Simulation summary

compound & symmetry & method & Im ε$_{inter}$ at ħω = 0.5 eV & Im ε$_{inter}$ at ħω = 0.75 eV & Im ε$_{inter}$ at ħω = 1 eV & Im ε$_{inter}$ at ħω = 1.25 eV & Im ε$_{inter}$ at ħω = 1.5 eV & Im ε$_{inter}$ at ħω = 2 eV \\
\hline
trigonal CuRh$_{3}$Zr$_{2}$ & P$\bar{3}$m1 & r²SCAN & 62 & 41 & 34 & 28 & 23 & 22 \\